Mg2Zn in C2/m, no. 12, (001) face, 21.3 Å thick film
functional: DFT-LDA
remark: doubtful: it includes the strain energy of another functional's geometry
surface energy: 0.95 J/m2

orthorhombic palladium monogermanide, (010) face, 8.9 Å thick film
functional: DFT (PBEsol)
surface energy: 1.39 J/m2

L12 Zr3Al, (111) face, 10.0 Å thick film
functional: PET-MAD-S 1.6 (machine-learned potential)
surface energy: 1.76 J/m2

TlVC2 in R3m, (11-20) surface, 3.5 Å film
functional: PET-OMAD-S (machine-learned potential)
surface energy: 1.39 J/m2

TiMoN2 in P-3m1, no. 164, (10-10) face, 7.4 Å thick film
functional: DFT (PBE)
remark: doubtful: it includes the strain energy of another functional's geometry
surface energy: 2.05 J/m2

FeB-type hafnium monosilicide, (100) face, 10.2 Å thick film
functional: DFT (r2SCAN)
surface energy: 2.62 J/m2

RuPt in P-6m2, no. 187, (11-20) face, 5.5 Å thick film
functional: DFT (PBEsol)
surface energy: 2.79 J/m2

beryllium fluoride in P6222, no. 180, (10-11) face, 6.6 Å thick film
functional: PBE+D3(BJ)
remark: doubtful: it includes the strain energy of another functional's geometry
surface energy: 0.64 J/m2

MgBi2TiO6 in R-3, no. 148, (11-20) face, 5.6 Å thick film
functional: SevenNet-0 (machine-learned potential)
surface energy: 0.34 J/m2

NiCu in Pm-3m, no. 221, (110) face, 10.0 Å thick film
functional: MACE-MPA-0 (machine-learned potential)
surface energy: 1.69 J/m2

manganese aluminum boride MAB phase, (100) face, 4.3 Å thick film
functional: SevenNet-0 (machine-learned potential)
surface energy: 2.51 J/m2

rock-salt ZnO in Fm-3m, (110) surface, 10.7 Å film
functional: PW91
remark: doubtful: it includes the strain energy of another functional's geometry
surface energy: 1.41 J/m2